First-principles data

ordered Cs$_{0.5}$K$_{1.5}$In$_3$ (I4mm) by r2SCANh+SOC (remark: doubtful: it includes the strain energy of another functional's geometry) → energy of mixing from Cs2In3 and K2In3 in the I4/mmm structure 2.151 meV/atom
TaRu$_5$Al$_4$ (P4/mmm) by r2SCAN+SOC → density of states within about 0.4 eV of the Fermi level 0.508 states/eV per atom
VW2CN2 (P-6m2), (11-20) surface, 5.7 Å film by optB88-vdW (remark: doubtful: it includes the strain energy of another functional's geometry) → surface energy 3.4 J/m²
Fe$_5$Co$_6$Si (Immm) by r2SCAN+rVV10 → density of states within about 0.4 eV of the Fermi level 0.395 states/eV per atom, spin polarisation near the Fermi level -27.97 %, largest spin moment on one atom 3.138 μB
2×2×2 charge-density-wave titanium diselenide, two-dimensional (2D) nanosheet, 1-layer slab by rev-vdW-DF2 → mean distance to the nearest neighbour 2.509 Å, height between the outermost atoms 3.119 Å, lattice constant a 7.021 Å
(100) LaFeSi$_2$ surface (Cmcm), t$_{film}$ = 8.2 Å by BEEF-vdW → density of states within about 0.2 eV of the Fermi level 0.705 states/eV per atom, spin polarisation near the Fermi level -20.27 %, largest spin moment on one atom 2.043 μB
(100) SrMg$_2$InSn surface (I4mm), t$_{film}$ = 4.7 Å by HSE06 → work function 3.4 eV
YSc$_2$N$_3$ (Pmmn) by r2SCAN → theoretical widest gap near the Fermi level 0.405 eV, theoretical gap between filled and empty levels 0.405 eV
Rh2AgGa2 (P4/mbm), (100) surface, 7.1 Å film by r2SCAN+D3(BJ)-ATM → surface energy 2.0 J/m²
AuCu (Pmma), cadmium dopant on a gold site, substituted fraction x = 1/16 by r2SCAN → lattice constant a 4.503 Å, lattice constant b 2.830 Å, lattice constant c 4.582 Å, mean distance from the doped site to its 12 nearest neighbours 2.777 Å, change in volume per atom 0.439 %
(100) Sr$_5$N$_2$Se$_2$ surface (C2/m), t$_{film}$ = 11.5 Å by HSEsol → electron affinity 2.2 eV
Ba$_2$H$_2$BrCl$_3$ (Pm) by r2SCAN → elastic Debye temperature 182.5 K
Cs4HClBr2 (P2/m), S substituting for Cl, 1 in 4 by r2SCAN → net spin moment of the cell 0.999 μB
WCr$_3$Al$_2$C$_2$ (P3m1) by PBEsol → bulk modulus 208 GPa
Ta2ReS5Se (Cm), neutral native S interstitial (S_i), 36-atom cell by OFR2 → density of states within about 0.4 eV of the Fermi level 0.294 states/eV per atom
NbW$_4$Mo (P3m1) by PET-OMAD-S (machine-learned potential) → shear modulus (Hill average) 101.2 GPa, Young's modulus (Hill average) 269.4 GPa, elastic constant C11 398.3 GPa, elastic constant C12 197.2 GPa, elastic constant C13 200.7 GPa, elastic constant C33 394.0 GPa
PdAg3 (Pmmn), neutral Ag vacancy (site 1 of 2), 32-atom cell, Pd-rich by PET-OMat-S (machine-learned potential) → formation energy 1.0 eV
(010) NiCuAl surface (Cmcm), t$_{film}$ = 11.7 Å by r2SCAN → mean distance to the nearest neighbour 2.459 Å, distance between the film's outermost nuclei 9.974 Å, shortest distance between two atoms 2.446 Å
PdNi, thin film exposing the (11$\bar{2}$0) face, around 8 angstroms thick, outermost palladium swapped out for platinum by PBEsol → mean distance to the nearest neighbour 2.432 Å, height between the outermost atoms 6.666 Å, distance from a replaced site to the nearest atom of the rest of the film 2.497 Å
TaPt3Se8 (P-3m1), P substituting for Se (site 2 of 4), 1 in 24 by OFR2 (remark: doubtful: it includes the strain energy of another functional's geometry) → substitution energy 0.6 eV
CoCuInBi (Pmc21), (010) surface, 16.4 Å film by r2SCAN (remark: doubtful: it includes the strain energy of another functional's geometry) → surface energy 0.4 J/m²
Au$_5$Ag (P4/mmm), copper dopant on a silver site, substituted fraction x = 1/4 by r2SCAN → density of states within about 0.4 eV of the Fermi level 0.280 states/eV per atom
LaVOSe$_2$ (C2/m), cobalt dopant on a vanadium site (12-fold site), substituted fraction x = 1/6 by HSE06 → density of states within about 0.4 eV of the Fermi level 0.080 states/eV per atom, spin polarisation near the Fermi level 15.10 %, net spin moment of the cell 13.33 μB, largest spin moment on one atom 2.611 μB
ordered W$_{0.5}$Mo$_{0.5}$SeTe (P$\bar{3}$m1), arsenic dopant on a tellurium site (site 2 of 2), substituted fraction x = 1/16 by r2SCAN+D3(BJ) → lattice constant a 3.394 Å, lattice constant c 27.21 Å, mean distance from the doped site to its 3 nearest neighbours 2.553 Å, change in volume per atom -0.920 %